{"compound": "amorphous indium-zinc oxide (5:1 In:Zn)", "system": "In atom (bonded to 6 O; 2.81 Å from the defect) at interstitial H (charge +1; as a hydroxyl; nearest metals In at 2.4 Å, In at 2.6 Å, Zn at 2.8 Å, In at 2.8 Å and In at 2.8 Å)", "method": "r²SCAN", "remark": "not checked against measurements; a learned potential made the glass; without the cell's charged background, about 0.2 eV higher per unit of positive charge; with the core hole its sign may differ", "In 1s binding energy shift in the initial-state approximation, relative to the In mean in the pristine film [eV]": 0.17, "change in the atom's initial-state In 1s binding energy on introducing the defect [eV]": 0.12}
{"compound": "amorphous In-Ga-Zn-O (In:Ga:Zn = 1:4:1)", "system": "In atom (bonded to 6 O; 3.57 Å from the defect) at an O vacancy holding one H (charge +1; as H on metal; the missing O was bonded to 1 In and 2 Ga; nearest metals Ga at 2.0 Å, In at 2.1 Å, Ga at 2.2 Å, Ga at 3.1 Å and In at 3.6 Å)", "method": "r²SCAN", "remark": "not checked against measurements; a learned potential made the glass; without the cell's charged background, about 0.2 eV higher per unit of positive charge; with the core hole its sign may differ", "In 1s binding energy shift in the initial-state approximation, relative to the In mean in the pristine film [eV]": -0.37, "change in the atom's initial-state In 1s binding energy on introducing the defect [eV]": -0.11}
{"compound": "amorphous In-Ga-Zn oxide (In:Ga:Zn = 2:3:1)", "system": "In atom (with a share of the trapped electrons; neighbours O at 2.13, 2.16, 2.41 and 2.50 Å; nearest metal In at 2.92 Å; 2.57 Å from the defect) at interstitial H (charge -1; as a hydroxyl; nearest metals Ga at 2.4 Å, Ga at 2.5 Å, In at 2.6 Å, Ga at 2.7 Å and In at 2.9 Å)", "method": "r²SCAN", "remark": "not checked against measurements; a learned potential made the glass; it may ionize in a larger cell; metals trap two of the electrons, and in HSE06 such forms are almost never as stable as charge +1; without the cell's charged background, about 0.2 eV higher per unit of positive charge; with the core hole its sign may differ", "In 1s binding energy shift in the initial-state approximation, relative to the In mean in the pristine film [eV]": 0.12, "change in the atom's initial-state In 1s binding energy on introducing the defect [eV]": -0.16}
{"compound": "amorphous indium-gallium oxide (1:5 In:Ga)", "system": "In atom (bonded to 6 O; 2.77 Å from the defect) at an O vacancy holding two H (charge +2; as one H on metal and a hydroxyl; the missing O was bonded to 1 In and 2 Ga; nearest metals Ga at 1.8 Å, Ga at 1.9 Å, In at 2.3 Å, Ga at 3.1 Å and Ga at 3.3 Å)", "method": "r²SCAN", "remark": "not checked against measurements; a learned potential made the glass; without the cell's charged background, about 0.2 eV higher per unit of positive charge; with the core hole its sign may differ", "In 1s binding energy shift in the initial-state approximation, relative to the In mean in the pristine film [eV]": -0.11, "change in the atom's initial-state In 1s binding energy on introducing the defect [eV]": 0.17}